First-principles data

| formula | case | theory | remark | result |
|---|---|---|---|---|
| Zn/Ti co-substituted GaN in the layered hexagonal phase, kept flat, with cation-site fractions of 25% and 25%, respectively | stress-free, Ga₂₄Zn₁₂Ti₁₂N₄₈ SQS supercell, one configuration | HSE06 on r2SCAN+rVV10 geometries | this method missed its lab check | theoretical band gap (counting any defect levels) 1.9 eV |
| a 5-layer stack of WS2 in AbA BcB CbC BcB AbA stacking | sites lettered from the bottom, anions in capitals | HSE06 on r2SCAN+rVV10 geometries | not checked against measurements | theoretical band gap 1.7 eV |
| P42/nmc tetragonal Hf₀.₅Zr₀.₅O₂, Ga on 6.25% of cation sites, compensating O vacancies on 1.56% of O sites | lattice-matched to the polar phase's (001) plane under -2% biaxial strain, own minimum-energy orientation, cation disorder from a single Hf₁₅Zr₁₅Ga₂O₆₃ SQS | HSE06 on r2SCAN+rVV10 geometries | not checked against measurements; the tetragonal cell is distorted, and is tetragonal only on average | theoretical band gap (counting any defect levels) 5.7 eV |
| Hf₀.₅Zr₀.₅O₂:Sn (12.5 cat%) in the monoclinic P21/c phase | stress-free, Hf₁₄Zr₁₄Sn₄O₆₄ SQS supercell, one configuration | r2SCAN | not checked against measurements | theoretical band gap (counting any defect levels) 4.0 eV |